Simulation summary

r²SCAN run on interstitial H in amorphous Sn-Zn-O with an Sn/Zn atomic ratio of 1/2, N = 154 atoms, sample 2, EF − E_CBM = 0, with respect to ½H2 (remark: a learned potential made the glass; not checked against measurements; corrected for the glass's own relaxation) finished: formation energy of the most favorable site in the +1 charge state = -1.30 eV
r2SCAN with half a core hole run on amorphous oxide of In and Zn in the atomic ratio 1:1, O atom (neighbours Zn at 1.93 Å (which has 4 O), Zn at 2.04 Å (4 O), In at 2.21 Å (5 O), In at 2.47 Å (6 O); 2.46 Å from the defect) at an O vacancy (charge 0; the missing O was bonded to 2 In and 2 Zn; nearest metals Zn at 1.7 Å, In at 1.8 Å, In at 2.1 Å, Zn at 2.3 Å and Zn at 3.0 Å), spectral broadening 1 eV, measured ZnO peak used as the energy calibration standard (remark: such values missed their lab check; a learned potential made the glass) finished: O K-edge XANES onset energy at σ = 0.25 Mb = 531.38 eV, spectral centroid Ec of the oxygen K-edge absorption in the range 528 to 548 eV = 537.98 eV, O K-edge XAS peak position (1st of 3 peaks) = 533.7 eV, energy of the 2nd of 3 peaks in the O K-edge XANES = 535.3 eV, O K-edge absorption peak energy (3rd of 3 peaks) = 538.6 eV
scalar-relativistic ωB97M-V run on isolated neutral Lu–Pb diatomic system, ΔE = E_pair − ΣE_atom, lowest electronic state identified (remark: not checked against measurements; lacks spin-orbit coupling, which matters here) finished: interaction energy at a separation of 1.2 Å = 139.9 eV, interaction energy at a separation of 1.3 Å = 93.36 eV, interaction energy at a separation of 1.4 Å = 62.65 eV, interaction energy at a separation of 1.5 Å = 42.14 eV, interaction energy at a separation of 1.6 Å = 28.32 eV, interaction energy at a separation of 1.8 Å = 12.53 eV
PBE0-D3(BJ)//ωB97X-D3(BJ) run on gas-phase dissociative ionization e⁻ + HNMe2 → NMe2⁺ (rearranged) + H + 2 e⁻, parent molecule: dimethylamine finished: thermochemical threshold at 0 K = 9.66 eV